Calculated properties

Zr$_3$Ir$_2$PdAl$_3$ in P$\bar{6}$2m, hexagonal / HSE06 hybrid DFT (remark: doubtful: it includes the strain energy of another functional's geometry) / formation energy from the elements: -1.05 eV/atom
Ti$_3$P in I$\bar{4}$, tetragonal / HSE06 hybrid DFT (remark: doubtful: it includes the strain energy of another functional's geometry) / formation energy from the elements: -0.94 eV/atom
Mn4Ni5 in I4/mmm / r2SCAN+rVV10 (remark: not the ground state) / formation energy from the elements: -0.16 eV/atom
VFeCoAg in Pmmm, orthorhombic / r2SCAN meta-GGA (remark: doubtful: it relaxed to a cell whose proportions differ from the given one's by over 8%) / formation energy from the elements: 0.26 eV/atom